Simulation summary

| Compound | Space group | Case | Theory | Remark | Result |
|---|---|---|---|---|---|
| Ba2Zn2SeS3 | Pm | - | MACE-MPA-0 (machine-learned potential) | - | transverse sound velocity v<sub>t</sub> of the polycrystalline aggregate 1.729 km s⁻¹; Debye temperature Θ<sub>D</sub> from the average sound velocity 177.1 K |
| LaCu<sub>2</sub>P<sub>2</sub> | No. 164 | - | PET-OMAD-S (machine-learned potential) | - | lowest zone-centre optic mode frequency (negative when imaginary) 85.86 1/cm |
| Cd<sub>2</sub>SeS | No. 115 | - | PBEsol+D3 | - | mixing enthalpy with respect to F-43m CdS and F-43m CdSe 5.302 meV per atom |
| Ti3CuGa3 | C2/m | - | r²SCAN | - | DOS within ~0.4 eV of E<sub>F</sub> 0.662 states/eV per atom |
| ZrNb<sub>2</sub>Pt | No. 40 | - | PET-OMAD-S (machine-learned potential) | - | transverse sound velocity v<sub>t</sub> of the polycrystalline aggregate 2.544 km s⁻¹; Debye temperature Θ<sub>D</sub> from the average sound velocity 325.5 K |
| h-iron(II,III) oxide | No. 63 | molybdenum incorporated on the iron sublattice (MoFe) (site 1 of 2), 1 in 18 | r²SCAN | not the ground state | net magnetic moment of the simulation cell (spin only) 78 Bohr magnetons; maximum atom-resolved spin moment 3.925 Bohr magnetons |
| CdAl<sub>4</sub>Sb<sub>3</sub>AsSe | No. 6 | - | MACE-MPA-0 (machine-learned potential) | - | average volume per atom 28 A^3/atom |
| BaRuPtO<sub>6</sub> (11-20) surface | No. 149 | 5.3 Å film | MACE-MPA-0 (machine-learned potential) | - | specific surface energy 0.6 J/m2 |
| copper germanate (010) surface | No. 14 | 13.5 Å film | HSE06 | doubtful: two programs disagree under PBEsol | net magnetization 0.2 μ_B/atom |
| Cd4ZnSe2Te3 | C2 | Sb substituting for Te (site 3 of 3), 1 in 9 | PBEsol | - | substitution energy E<sub>sub</sub> 1.6 eV |
| In<sub>4</sub>AlP<sub>4</sub>As | No. 44 | tin incorporated on the indium sublattice (SnIn) (site 3 of 4), 1 in 12 | r²SCAN | - | substitution energy E<sub>sub</sub> 1.6 eV |
| V<sub>3</sub>Al | No. 123 | - | LDA | - | DOS within ~0.2 eV of E<sub>F</sub> 0.775 states/eV per atom; average Fermi velocity 2.736 10⁵ m/s |
| RhCu5 | C2/m | (010) surface, 3.6 Å film | HSE06 | doubtful: it includes the strain energy of another functional's geometry | specific surface energy 1.6 J/m2 |
| LaZrTe<sub>3</sub> | No. 12 | - | r²SCAN | - | formation energy from the elements -1.4 eV per atom |
| V2W5 | C2/m | (001) surface, 20.6 Å film | r²SCAN | - | mean NN distance 2.642 Å; z<sub>max</sub> − z<sub>min</sub> of the slab's atomic positions 19.39 Å; min. internuclear distance 2.510 Å |
| TaMoSiC<sub>3</sub> | No. 8 | - | PBEsol+DMFT | - | largest local d moment surviving at long times in the paramagnet 0.289 Bohr magnetons; largest equal-time local magnetic moment of any d shell 1.764 Bohr magnetons; mass enhancement factor 1.161 |
| Ca<sub>2</sub>Rh<sub>4</sub>GaSn<sub>3</sub> | No. 21 | bismuth incorporated on the tin sublattice (BiSn) (4-fold site), 1 in 9 | HISS | - | DOS within ~0.4 eV of E<sub>F</sub> 0.352 states/eV per atom |
| AlZrTaO<sub>6</sub> | No. 102 | neutral tantalum vacancy (VTa), 36-atom cell | GAM | - | net magnetic moment of the simulation cell (spin only) 5.002 Bohr magnetons; maximum atom-resolved spin moment 0.998 Bohr magnetons |
| BaSrSiO<sub>4</sub> | No. 11 | neutral oxygen vacancy (VO) (site 1 of 3), 28-atom cell, from the pure elements | MACE-MPA-0 (machine-learned potential) | - | energy of formation 5.7 eV |
| Hf<sub>6</sub>In<sub>2</sub>N (0001) surface | No. 164 | 5.1 Å film | vdW-DF3-opt2 | - | work function φ 4.4 eV |
| CoPt<sub>2</sub>Ni<sub>2</sub> | No. 107 | neutral platinum on the cobalt site (PtCo), 25-atom cell | EV93 | - | DOS within ~0.4 eV of E<sub>F</sub> 1.223 states/eV per atom; near-E<sub>F</sub> spin polarization -53.56 %; net magnetic moment of the simulation cell (spin only) 18.05 Bohr magnetons; maximum atom-resolved spin moment 1.903 Bohr magnetons |
| V<sub>5</sub>Ir (010) surface | No. 65 | 12.5 Å film | r²SCAN | - | specific surface energy 3.3 J/m2 |
| V4AuAsN2 | P-6m2 | (11-20) surface, 6.0 Å film | PBEsol | - | specific surface energy 2.1 J/m2 |
| TiRu<sub>2</sub>Ni<sub>3</sub>Al<sub>4</sub> | - | film, in (110) orientation,, about 8 Å thick, with Ag for the outermost Al | HSE06 | - | work function φ 4.6 eV |